First-principles data

crystal, theory, remark, result
F grain-boundary diffusion in the (101̄2)[12̄10] symmetric tilt GB of HCP Ru, RPBE, the same calculation in r2SCAN missed its lab check, energy of the substitutional F above the most stable state of F there 0.00 eV; energy of the pair of substitutional F and a vacancy on Ru sites above the most stable state of F there 0.47 eV; energy of the interstitial F above the most stable state of F there 0.46 eV
F transport along the symmetric Σ13 (431)[1̄11] tilt grain boundary in bcc Mo, PBEsol, the same calculation in r2SCAN missed its lab check, energy of the substitutional F above the most stable state of F there 0.47 eV; energy of the interstitial F above the most stable state of F there 0.00 eV